Simulation summary

With r2SCAN+rVV10, we obtain for C9H16N3O2P in P21 an energy offset between the first and second valence bands of 0.00 eV. Calculations on V₃Ta₂Si in R-3m, no. 166 with r2SCAN yield an interband part of Im ε(ω) at a photon energy of 0.5 eV of 125, an interband part of Im ε(ω) at a photon energy of 0.75 eV of 67, an interband part of Im ε(ω) at a photon energy of 1 eV of 34, an interband part of Im ε(ω) at a photon energy of 1.25 eV of 32, an interband part of Im ε(ω) at a photon energy of 1.5 eV of 30 and an interband part of Im ε(ω) at a photon energy of 2 eV of 29. With HSE06, we obtain for SnPdNiLaSb in P4/nmm, no. 129 a theoretical Eg (with SOC) of 0.00 eV. Calculations on hcp europium in P6₃/mmc, no. 194 with r2SCAN yield a magnetization M of 0.00 μ_B/atom. Calculations on Ca2ZnPN in P21/m with r2SCAN shifted to the HSE06 gap yield a static refractive index n(0) of 2.65, a high-frequency dielectric constant of 7.01, a refractive index at a wavelength of 589 nm of 2.95, a zero-frequency electronic birefringence Δn(0) of 0.232, an optical anisotropy Δn (589 nm) of 0.354 and a direct optical absorption onset E_onset at 1 μm⁻¹ of 2.42 eV. With r2SCAN+U, we obtain for VMgSi₂O₆ in C2/c, no. 15 a mean atomic spin moment of vanadium including its induced spin density of 3 Bohr magnetons. With r2SCAN, we obtain for Zn₃Lu in Pnma, no. 62 an electric field gradient Vzz at Lu of 5.64 ×10²¹ V/m², a ηQ(Lu) of 0.06, a Lu quadrupolar coupling constant CQ (absolute value) of 476 MHz and a highest Lu NQR frequency of 102 MHz. With r2SCAN, we obtain for Sc₃Fe₂B₂N₃ in I4/mmm, no. 139 a 3d-projected local density of states at the Fermi level per eV per iron atom of 0.54, a 3d-projected local density of states at the Fermi level per eV per scandium atom of 0.22, a 2p-projected local density of states at the Fermi level per eV per boron atom of 0.20 and a 2p-projected local density of states at the Fermi level per eV per nitrogen atom of 0.057.